Relaxed structures from a DFT study of SiH2Cl2 adsorbed on chlorinated α-Al2O3(0001), with 5.1 terminal Cl and 5.1 bridging OH per nm²

They can include metastable forms and reference structures, such as a clean host or a free molecule. Learned potentials proposed many of the starting structures, and made any amorphous part.

A slab (Al56Cl16H16O84Si), relaxed in r2SCAN+rVV10 with the first 49 atoms held:
173
Lattice="12.5758 0 0 -6.2879 10.891 0 0 0 33" pbc="T T F"
Cl 7.958 1.451 5
Cl 3.473 2.996 5
Cl -1.035 4.543 5
Cl 7.07 6.114 5
Cl 2.557 7.667 5
Cl -1.926 9.218 5
Cl 6.163 10.778 5.001
H 1.761 1.189 6.833
H 9.84 2.751 6.829
H 5.354 4.301 6.833
H 0.86 5.86 6.831
H -3.632 7.416 6.831
H 4.453 8.972 6.831
H -0.038 10.528 6.832
Al 7.937 1.525 7.087
Al 3.446 3.079 7.087
Al -1.046 4.635 7.087
Al 7.04 6.192 7.087
Al 2.547 7.748 7.087
Al -1.944 9.303 7.087
Al 6.141 10.86 7.087
O 1.212 1.088 7.631
O 9.296 2.645 7.631
O 4.805 4.2 7.631
O 0.312 5.756 7.629
O -4.177 7.312 7.631
O 3.905 8.868 7.629
O -0.585 10.424 7.63
O 10.987 0.624 7.8
O 3.785 1.535 7.829
O 6.496 2.179 7.801
O -0.706 3.09 7.828
O 2.005 3.735 7.8
O 7.378 4.646 7.828
O -2.487 5.291 7.801
O 2.886 6.202 7.827
O 5.598 6.847 7.8
O -1.605 7.758 7.828
O 1.106 8.403 7.801
O 6.479 9.314 7.828
O -3.385 9.959 7.801
O 1.988 10.87 7.827
Al 5.338 1.126 8.641
Al 0.847 2.682 8.64
Al 8.931 4.238 8.641
Al 4.44 5.794 8.639
Al -0.051 7.349 8.64
Al -4.543 8.906 8.641
Al 3.542 10.462 8.64
Al 2.735 0.52 8.987
Al 10.819 2.076 8.986
Al 6.328 3.632 8.986
Al 1.837 5.188 8.986
Al -2.655 6.744 8.986
Al 5.43 8.3 8.986
Al 0.938 9.855 8.986
O 4.308 0.078 9.88
O 6.747 0.546 9.913
O 9.61 0.964 9.923
O -0.184 1.634 9.88
O 2.255 2.102 9.912
O 5.119 2.52 9.923
O 7.901 3.19 9.88
O 10.339 3.658 9.912
O 0.627 4.076 9.922
O 3.41 4.746 9.879
O 5.848 5.214 9.912
O 8.711 5.632 9.923
O -1.082 6.302 9.879
O 1.357 6.769 9.912
O 4.22 7.188 9.922
O 7.002 7.858 9.88
O -3.135 8.325 9.913
O -0.271 8.743 9.923
O 2.512 9.414 9.88
O 4.95 9.882 9.913
O -4.763 10.299 9.924
Al 12.562 0.004 10.738
Al 8.071 1.559 10.737
Al 3.579 3.115 10.736
Al -0.912 4.671 10.735
Al 7.173 6.227 10.737
Al 2.681 7.782 10.736
Al -1.81 9.338 10.737
Al 5.408 1.029 11.245
Al 0.916 2.585 11.244
Al 9.001 4.142 11.245
Al 4.51 5.697 11.244
Al 0.018 7.253 11.244
Al -4.474 8.809 11.246
Al 3.612 10.364 11.245
O 8.361 0.068 12.059
O 11.224 0.488 12.072
O 1.087 0.955 12.104
O 3.869 1.623 12.057
O 6.733 2.043 12.07
O 9.171 2.511 12.103
O -0.624 3.179 12.057
O 2.242 3.599 12.067
O 4.681 4.066 12.102
O 7.462 4.736 12.059
O -2.25 5.156 12.069
O 0.189 5.622 12.101
O 2.971 6.291 12.058
O 5.834 6.711 12.07
O 8.273 7.178 12.103
O -1.521 7.847 12.058
O 1.343 8.267 12.069
O 3.783 8.734 12.104
O 6.563 9.403 12.06
O -3.148 9.823 12.069
O -0.709 10.29 12.103
Al 2.659 0.512 13.001
Al 10.743 2.069 13.001
Al 6.252 3.624 13.001
Al 1.761 5.179 13.001
Al -2.73 6.736 13.001
Al 5.355 8.292 13.003
Al 0.863 9.847 13.001
Al 8.14 1.463 13.336
Al 3.649 3.018 13.334
Al -0.844 4.576 13.334
Al 7.242 6.131 13.337
Al 2.751 7.686 13.336
Al -1.74 9.242 13.336
Al -6.232 10.799 13.339
O 0.707 4.162 14.148
O 6.983 0.412 14.182
O 9.693 1.051 14.156
O 2.492 1.966 14.179
O 5.201 2.605 14.154
O -2 3.524 14.181
O 6.085 5.079 14.182
O 8.794 5.717 14.155
O 1.593 6.635 14.181
O 4.303 7.272 14.158
O -2.898 8.191 14.181
O -0.189 8.829 14.154
O 5.186 9.748 14.186
O -4.679 10.384 14.154
O -0.306 1.5 14.366
O 7.774 3.054 14.358
O 3.28 4.608 14.352
O -1.208 6.166 14.357
O 6.877 7.723 14.358
O 2.384 9.277 14.356
O -2.106 10.833 14.359
Al 5.541 1.063 14.898
Al 1.054 2.624 14.897
Al 9.134 4.175 14.898
Al 4.639 5.726 14.896
Al 0.152 7.286 14.898
Al -4.338 8.842 14.9
Al 3.742 10.398 14.897
H 11.722 1.393 15.163
H 7.231 2.946 15.158
H 2.746 4.494 15.159
H -1.752 6.058 15.157
H 6.334 7.615 15.159
H 1.842 9.168 15.157
H -2.65 10.724 15.159
Cl 5.537 1.149 16.986
Cl 1.085 2.758 16.98
Cl 9.129 4.257 16.986
Cl 4.61 5.776 16.983
Cl 0.147 7.373 16.985
Cl -4.343 8.929 16.985
Cl 3.711 10.481 16.985
Cl 0.225 0.385 19.559
Cl 5.492 8.092 19.618
H 3.88 10.377 20.274
Si 5.271 9.935 20.466
H 5.644 9.843 21.888

A slab (Al56Cl16H16O84Si), relaxed in r2SCAN+rVV10 with the first 49 atoms held:
173
Lattice="12.5758 0 0 -6.2879 10.891 0 0 0 33" pbc="T T F"
Cl 7.958 1.451 5
Cl 3.473 2.996 5
Cl -1.035 4.543 5
Cl 7.07 6.114 5
Cl 2.557 7.667 5
Cl -1.926 9.218 5
Cl 6.163 10.778 5.001
H 1.761 1.189 6.833
H 9.84 2.751 6.829
H 5.354 4.301 6.833
H 0.86 5.86 6.831
H -3.632 7.416 6.831
H 4.453 8.972 6.831
H -0.038 10.528 6.832
Al 7.937 1.525 7.087
Al 3.446 3.079 7.087
Al -1.046 4.635 7.087
Al 7.04 6.192 7.087
Al 2.547 7.748 7.087
Al -1.944 9.303 7.087
Al 6.141 10.86 7.087
O 1.212 1.088 7.631
O 9.296 2.645 7.631
O 4.805 4.2 7.631
O 0.312 5.756 7.629
O -4.177 7.312 7.631
O 3.905 8.868 7.629
O -0.585 10.424 7.63
O 10.987 0.624 7.8
O 3.785 1.535 7.829
O 6.496 2.179 7.801
O -0.706 3.09 7.828
O 2.005 3.735 7.8
O 7.378 4.646 7.828
O -2.487 5.291 7.801
O 2.886 6.202 7.827
O 5.598 6.847 7.8
O -1.605 7.758 7.828
O 1.106 8.403 7.801
O 6.479 9.314 7.828
O -3.385 9.959 7.801
O 1.988 10.87 7.827
Al 5.338 1.126 8.641
Al 0.847 2.682 8.64
Al 8.931 4.238 8.641
Al 4.44 5.794 8.639
Al -0.051 7.349 8.64
Al -4.543 8.906 8.641
Al 3.542 10.462 8.64
Al 2.735 0.52 8.987
Al 10.82 2.076 8.988
Al 6.328 3.631 8.987
Al 1.837 5.187 8.986
Al -2.656 6.744 8.984
Al 5.429 8.302 8.987
Al 0.938 9.855 8.985
O 4.31 0.077 9.877
O 6.749 0.544 9.913
O 9.613 0.965 9.929
O -0.186 1.635 9.886
O 2.252 2.101 9.913
O 5.121 2.52 9.92
O 7.904 3.187 9.883
O 10.339 3.656 9.915
O 0.625 4.074 9.926
O 3.41 4.745 9.877
O 5.848 5.215 9.909
O 8.711 5.632 9.92
O -1.083 6.301 9.878
O 1.356 6.766 9.907
O 4.219 7.188 9.921
O 7 7.861 9.878
O -3.137 8.326 9.909
O -0.271 8.743 9.919
O 2.513 9.416 9.877
O 4.953 9.887 9.92
O -4.764 10.3 9.927
Al 8.072 1.555 10.743
Al 3.58 3.113 10.733
Al -0.913 4.672 10.737
Al 7.173 6.229 10.729
Al 2.679 7.784 10.729
Al -1.809 9.336 10.732
Al 12.565 0.007 10.751
Al 5.413 1.027 11.243
Al 9 4.136 11.245
Al 4.508 5.697 11.243
Al 0.018 7.249 11.241
Al -4.479 8.814 11.242
Al 3.616 10.368 11.249
Al 0.912 2.59 11.251
O 3.874 1.623 12.044
O 7.459 4.735 12.049
O -1.522 7.849 12.048
O 8.368 0.072 12.065
O 11.222 0.494 12.102
O 1.082 0.954 12.106
O 6.737 2.041 12.069
O 9.175 2.509 12.124
O -0.633 3.175 12.072
O 2.241 3.602 12.07
O 4.684 4.064 12.095
O -2.253 5.152 12.066
O 0.185 5.621 12.101
O 2.968 6.284 12.058
O 5.833 6.715 12.066
O 8.269 7.183 12.091
O 1.342 8.261 12.053
O 3.788 8.735 12.098
O 6.562 9.411 12.072
O -3.148 9.824 12.065
O -0.705 10.287 12.101
Al 2.664 0.51 12.986
Al 10.74 2.074 13.029
Al 6.255 3.623 12.993
Al 1.756 5.176 13.015
Al -2.733 6.741 12.983
Al 5.353 8.297 13.008
Al 0.869 9.84 13.001
Al 3.66 3.02 13.327
Al -0.858 4.578 13.337
Al 7.233 6.135 13.321
Al 2.747 7.677 13.319
Al -1.737 9.242 13.332
Al 8.144 1.459 13.35
Al -6.228 10.815 13.364
O 2.5 1.952 14.142
O 5.207 2.601 14.149
O 0.688 4.166 14.146
O 8.789 5.731 14.123
O 4.296 7.275 14.148
O 6.984 0.408 14.185
O 9.697 1.045 14.206
O -2.016 3.535 14.215
O 6.082 5.079 14.169
O 1.591 6.638 14.181
O -2.897 8.191 14.17
O -0.191 8.823 14.152
O 5.193 9.757 14.211
O -4.672 10.383 14.162
O -1.219 6.172 14.343
O 2.361 9.277 14.283
O -0.26 1.521 14.437
O 7.771 3.053 14.358
O 3.291 4.592 14.376
O 6.871 7.719 14.358
O -2.1 10.83 14.353
Al 5.542 1.06 14.897
Al 1.115 2.661 14.905
Al 9.102 4.204 14.895
Al 4.64 5.731 14.892
Al 0.146 7.28 14.897
Al -4.338 8.832 14.887
Al 3.721 10.361 14.901
H 7.211 2.965 15.15
H -1.771 6.084 15.14
H 1.862 9.155 15.111
H -2.656 10.725 15.144
H -0.833 1.452 15.229
H 2.819 4.384 15.217
H 6.341 7.586 15.165
Cl 1.771 3.12 16.864
Cl 5.538 1.146 16.986
Cl 8.877 4.473 16.959
Cl 4.739 5.882 16.975
Cl 0.072 7.318 16.985
Cl -4.309 8.884 16.981
Cl 3.428 9.972 16.954
Cl 11.146 2.116 17.357
H -6.09 10.785 18.197
Si 11.915 0.891 18.85
H 10.766 0.337 19.578
Cl 0.436 2.034 20.121

A slab (Al56Cl16H16O84Si), relaxed in r2SCAN+rVV10 with the first 49 atoms held:
173
Lattice="12.5758 0 0 -6.2879 10.891 0 0 0 33" pbc="T T F"
Cl 7.958 1.451 5
Cl 3.473 2.996 5
Cl -1.035 4.543 5
Cl 7.07 6.114 5
Cl 2.557 7.667 5
Cl -1.926 9.218 5
Cl 6.163 10.778 5.001
H 1.761 1.189 6.833
H 9.84 2.751 6.829
H 5.354 4.301 6.833
H 0.86 5.86 6.831
H -3.632 7.416 6.831
H 4.453 8.972 6.831
H -0.038 10.528 6.832
Al 7.937 1.525 7.087
Al 3.446 3.079 7.087
Al -1.046 4.635 7.087
Al 7.04 6.192 7.087
Al 2.547 7.748 7.087
Al -1.944 9.303 7.087
Al 6.141 10.86 7.087
O 1.212 1.088 7.631
O 9.296 2.645 7.631
O 4.805 4.2 7.631
O 0.312 5.756 7.629
O -4.177 7.312 7.631
O 3.905 8.868 7.629
O -0.585 10.424 7.63
O 10.987 0.624 7.8
O 3.785 1.535 7.829
O 6.496 2.179 7.801
O -0.706 3.09 7.828
O 2.005 3.735 7.8
O 7.378 4.646 7.828
O -2.487 5.291 7.801
O 2.886 6.202 7.827
O 5.598 6.847 7.8
O -1.605 7.758 7.828
O 1.106 8.403 7.801
O 6.479 9.314 7.828
O -3.385 9.959 7.801
O 1.988 10.87 7.827
Al 5.338 1.126 8.641
Al 0.847 2.682 8.64
Al 8.931 4.238 8.641
Al 4.44 5.794 8.639
Al -0.051 7.349 8.64
Al -4.543 8.906 8.641
Al 3.542 10.462 8.64
Al 2.735 0.519 8.987
Al 10.819 2.076 8.985
Al 6.327 3.632 8.984
Al 1.836 5.189 8.986
Al -2.655 6.744 8.985
Al 5.429 8.3 8.986
Al 0.939 9.855 8.988
O 4.311 0.075 9.883
O 6.746 0.544 9.915
O 9.607 0.962 9.926
O -0.184 1.633 9.877
O 2.254 2.103 9.91
O 5.119 2.52 9.92
O 7.899 3.189 9.878
O 10.339 3.655 9.908
O 0.626 4.077 9.921
O 3.407 4.749 9.878
O 5.846 5.215 9.909
O 8.711 5.632 9.919
O -1.08 6.304 9.878
O 1.36 6.775 9.92
O 4.218 7.188 9.925
O 7.004 7.856 9.876
O -3.132 8.324 9.914
O -0.268 8.744 9.93
O 2.509 9.414 9.886
O 4.947 9.881 9.912
O -4.76 10.299 9.92
Al 12.562 0.001 10.733
Al 8.07 1.56 10.738
Al 3.58 3.117 10.729
Al -0.914 4.672 10.729
Al 7.173 6.225 10.732
Al -1.809 9.334 10.743
Al 2.684 7.786 10.75
Al 5.407 1.025 11.245
Al 0.915 2.585 11.243
Al 9.001 4.137 11.241
Al 4.504 5.702 11.241
Al 0.023 7.256 11.249
Al -4.468 8.806 11.243
Al 3.607 10.369 11.251
O 3.866 1.623 12.049
O 7.46 4.737 12.049
O 6.569 9.403 12.044
O 8.35 0.063 12.072
O 11.224 0.49 12.07
O 1.09 0.952 12.095
O 6.73 2.04 12.066
O 9.168 2.509 12.101
O -0.625 3.172 12.058
O 2.24 3.603 12.066
O 4.676 4.072 12.09
O -2.251 5.15 12.054
O 0.195 5.623 12.098
O 2.969 6.299 12.071
O 5.835 6.712 12.064
O 8.278 7.176 12.101
O -1.513 7.851 12.065
O 1.341 8.274 12.101
O 3.777 8.733 12.105
O -3.144 9.82 12.069
O -0.706 10.289 12.124
Al 2.662 0.511 12.993
Al 10.738 2.064 13.016
Al 6.249 3.63 12.982
Al 1.76 5.185 13.007
Al -2.725 6.729 13.001
Al 5.358 8.289 12.986
Al 0.859 9.853 13.03
Al 8.125 1.466 13.338
Al 3.639 3.023 13.321
Al -0.846 4.566 13.319
Al 7.246 6.131 13.332
Al -6.221 10.799 13.327
Al 2.754 7.703 13.363
Al -1.737 9.238 13.351
O 9.671 1.054 14.146
O 5.196 2.619 14.123
O 0.703 4.164 14.148
O 5.194 9.731 14.142
O -4.674 10.38 14.149
O 6.967 0.423 14.215
O 2.489 1.967 14.169
O -2.002 3.526 14.181
O 6.085 5.079 14.17
O 8.792 5.711 14.153
O 1.601 6.645 14.21
O 4.311 7.271 14.162
O -2.897 8.187 14.186
O -0.183 8.824 14.206
O 7.764 3.061 14.343
O -1.232 6.165 14.283
O -0.302 1.48 14.376
O 3.278 4.608 14.358
O 6.882 7.719 14.353
O 2.435 9.3 14.437
O -2.11 10.833 14.358
Al 5.508 1.093 14.894
Al 1.047 2.619 14.892
Al 9.129 4.168 14.897
Al 4.644 5.72 14.887
Al 0.129 7.249 14.9
Al -4.34 8.839 14.897
Al 3.81 10.44 14.905
H 7.211 2.974 15.139
H -1.731 6.044 15.112
H 6.326 7.613 15.144
H -2.67 10.744 15.15
H 11.801 1.274 15.217
H 2.748 4.474 15.165
H 1.862 9.231 15.229
Cl 10.752 0.006 16.866
Cl 5.283 1.363 16.959
Cl 1.146 2.771 16.976
Cl 9.056 4.208 16.986
Cl 4.672 5.773 16.981
Cl -0.165 6.86 16.954
Cl -4.343 8.925 16.986
Cl 1.263 9.897 17.358
H 2.882 7.669 18.198
Si 2.025 8.667 18.851
H 0.873 8.116 19.576
Cl 3.122 9.806 20.125
